Computed values

| Crystal | Space group | Case | Functional | Remark | Result |
|---|---|---|---|---|---|
| ZrTeHI | - | sheet | DFT-r2SCAN | doubtful | ionization potential 4.60 eV |
| Y5SbSe4 | C2/m, No. 12 | - | HLE17 | - | DOS within ~0.4 eV of E_F 0.536 states/eV per atom |
| CaPd2PAs | I4mm, No. 107 | - | WC | doubtful: it includes the strain energy of another functional's geometry | E_f -0.84 eV per atom |
| Hf2ZrSiC4 | P3m1, No. 156 | (11-20) slab, 8.7-Å-thick slab | DFT-r2SCAN | - | electron affinity 2.53 eV |